At the r²SCAN+rVV10 level, a perovskite-type SrTiO$_{3}$/SrZrO$_{3}$ superlattice with (110) interfaces (layer thicknesses of 1 and 3 cation planes, stress-free P21 structure) (remark: not checked against measurements) shows a Ti effective coordination number of 5.2, a maximum displacement of titanium atoms from their ideal sites of 0.18 Å, a mean distance between zirconium and its coordinating neighbours of 2.089 Å, a min. Zr bond length of 2.072 Å, a Zr effective coordination number of 6 and a maximum displacement of zirconium atoms from their ideal sites of 0.06 Å.

At the r²SCAN+rVV10 level, the antipolar Pbca phase of ZrO$_{2}$ with 12.5% Ti substitution on the cation sublattice (epitaxial constraint: polar phase (111), biaxial strain 0%, orientation of lowest energy for this phase, 1 SQS, Zr$_{28}$Ti$_{4}$O$_{64}$) shows an effective coordination number of titanium of 6.4, an average bond length l$_{av}$ of Ti of 2.045 Å, an effective coordination number of zirconium of 6.8, an average bond length l$_{av}$ of Zr of 2.147 Å, an effective coordination number of oxygen of 3.4 and an average bond length l$_{av}$ of O of 2.129 Å.